* sodium mercury gallium sulfide NaHg2GaS4 (Ama2, No. 40): HSE12s (remark: doubtful: it includes the strain energy of another functional's geometry) total-energy difference E − E(ordered I-42m) 42.42 meV per atom
* silver bismuth oxide Ag3BiO4 (Aem2, No. 39): DFT (r2SCAN) (remark: doubtful: it includes the strain energy of another functional's geometry) total-energy difference E − E(ordered I-42m) -112.4 meV per atom
* magnesium mercury zinc telluride MgHgZn2Te4 (C2, No. 5): PET-OMAD-S+D3(BJ) (machine-learned potential) total-energy difference E − E(ordered I-42m) -6.546 meV per atom
* copper cadmium germanium selenide (Aem2, No. 39): BEEF-vdW (remark: doubtful: it includes the strain energy of another functional's geometry) total-energy difference E − E(ordered I-42m) 15.26 meV per atom
* copper mercury tin telluride Cu2HgSnTe4 (Ama2, No. 40): BEEF-vdW total-energy difference E − E(ordered I-42m) 11.21 meV per atom
* magnesium copper scandium sulfide Mg2CuScS4 (Pmm2, No. 25): hybrid DFT (HSE06) total-energy difference E − E(ordered I-42m) 50.82 meV per atom
* Cd4AsSe2I (Ama2, No. 40): DFT (PBEsol) total-energy difference E − E(ordered I-42m) 6.385 meV per atom
* Hf-Zr-Pt-Bi compound HfZr2Pt4Bi4 (Ama2, No. 40): DFT (r2SCAN) total-energy difference E − E(ordered I-42m) 4.501 meV per atom
* silver zinc tin sulfide (Aem2, No. 39): PBEsol+D3(BJ) (remark: doubtful: it includes the strain energy of another functional's geometry) total-energy difference E − E(ordered I-42m) -3.576 meV per atom
* Al4AsSb3 (Pmm2, No. 25): PET-OMat-S+D3(BJ) (machine-learned potential) total-energy difference E − E(ordered I-42m) 3.494 meV per atom
* silver aluminum sulfide Ag3AlS4 (Amm2, No. 38): r2SCAN-L (remark: doubtful: it includes the strain energy of another functional's geometry) total-energy difference E − E(ordered I-42m) 18.55 meV per atom
* magnesium gallium tin nitride MgGa2SnN4 (Pmm2, No. 25): DFT-LDA (remark: doubtful: it includes the strain energy of another functional's geometry) total-energy difference E − E(ordered I-42m) 46.89 meV per atom
* Tl2CdPbS4 (P4/nbm): DFT (PBEsol) total-energy difference E − E(ordered I-42m) 1.483 meV per atom
* MgLi2SiS4 (Aem2, No. 39): vdW-DF3-opt1 (remark: doubtful: it includes the strain energy of another functional's geometry) total-energy difference E − E(ordered I-42m) 149.7 meV per atom
* magnesium mercury selenide MgHg3Se4 (Amm2, No. 38): ωB97X (remark: doubtful: it includes the strain energy of another functional's geometry) total-energy difference E − E(ordered I-42m) 1.517 meV per atom
* ZnIn2SnP4 (Pmm2): r2SCAN0 (remark: doubtful: it includes the strain energy of another functional's geometry) total-energy difference E − E(ordered I-42m) 31.38 meV per atom
* copper cadmium hafnium selenide Cu2CdHfSe4 (Ama2, No. 40): DFT (r2SCAN) total-energy difference E − E(ordered I-42m) 75.12 meV per atom
* In4AsSb3 (Pc, No. 7): AM05 (remark: doubtful: it includes the strain energy of another functional's geometry) total-energy difference E − E(ordered I-42m) 1.737 meV per atom
* Mg2AuInS4 (Amm2): DFT (r2SCAN) (remark: doubtful: it includes the strain energy of another functional's geometry) total-energy difference E − E(ordered I-42m) 55.36 meV per atom
* gallium aluminum telluride Ga2AlTe4 (Aem2, No. 39): rVV10 (remark: doubtful: it includes the strain energy of another functional's geometry) total-energy difference E − E(ordered I-42m) 18.84 meV per atom
* magnesium cadmium telluride MgCd3Te4 (Pmm2, No. 25): r2SCAN+D4 (remark: doubtful: it includes the strain energy of another functional's geometry) total-energy difference E − E(ordered I-42m) -0.220 meV per atom
* palladium tin phosphide PdSn3P4 (Pc, No. 7): MS2 (remark: doubtful: it includes the strain energy of another functional's geometry) total-energy difference E − E(ordered I-42m) 47.01 meV per atom
* zinc indium tin antimonide ZnIn2SnSb4 (Amm2, No. 38): hybrid DFT (HSE06) (remark: doubtful: it includes the strain energy of another functional's geometry) total-energy difference E − E(ordered I-42m) 10.67 meV per atom
* cadmium mercury telluride Cd3HgTe4 (Pmm2, No. 25): DFT (r2SCAN) total-energy difference E − E(ordered I-42m) -0.430 meV per atom
* Cs4SrCaMg2Bi4 (P1, No. 1): hybrid DFT (HSE06) (remark: doubtful: it includes the strain energy of another functional's geometry) total-energy difference E − E(ordered I-42m) -1.740 meV per atom
* copper mercury tin selenide Cu2HgSnSe4 (Pmm2, No. 25): MACE-MPA-0 (machine-learned potential) total-energy difference E − E(ordered I-42m) 34.10 meV per atom
* copper zinc gallium telluride Cu2ZnGaTe4 (Aem2, No. 39): DFT-LDA (remark: doubtful: it includes the strain energy of another functional's geometry) total-energy difference E − E(ordered I-42m) 13.84 meV per atom
* Ga4GeSb2Te (Cm): hybrid DFT (HSE06) (remark: doubtful: it includes the strain energy of another functional's geometry) total-energy difference E − E(ordered I-42m) 32.69 meV per atom
* silver copper tin telluride Ag2CuSnTe4 (C2, No. 5): PET-OMat-S (machine-learned potential) total-energy difference E − E(ordered I-42m) -7.829 meV per atom
* Cd2GeSe4 (Aem2, No. 39): DFT-LDA (remark: doubtful: it includes the strain energy of another functional's geometry) total-energy difference E − E(ordered I-42m) 32.49 meV per atom
* MgGa2SiAs4 (Ama2): DFT (PBEsol) total-energy difference E − E(ordered I-42m) 41.88 meV per atom
* silver zinc gallium sulfide AgZn2GaS4 (C2, No. 5): PBEsol+D3(BJ) (remark: doubtful: it includes the strain energy of another functional's geometry) total-energy difference E − E(ordered I-42m) 8.464 meV per atom